[revTPSS] InSbSn (F-43m, No. 216): D(E) averaged from about 0.2 eV below to about 0.2 eV above E_F = 0.661 states/eV per atom, mean carrier speed at the Fermi energy = 9.258 10⁵ m/s
[DFT-PBEsol] Mg2O4Pd (Cmmm, No. 65): lowest zone-centre optic mode frequency (negative when imaginary) = 166.8 cm^-1, average ε_∞ = 4.853, mean κ_lat (T = 300 K) = 24.48 W/(m·K), average κ_L at 300 K (isotopically pure) = 25.83 W/(m·K), directionally averaged long-wavelength refractive index = 2.203